Task: estimate the r2SCAN meta-GGA result for InGa<sub>6</sub>N<sub>7</sub> (R3m).
Answer: hole effective mass m<sub>h</sub>* harmonically averaged over directions 0.584 m_e

Q: What does PET-OMAD-S (machine-learned potential) give for CdHg<sub>3</sub>Ge<sub>2</sub>Si<sub>2</sub>P<sub>8</sub> (C2)?
A: The lowest zone-center optical phonon frequency (negative if imaginary) is 31.03 cm-1.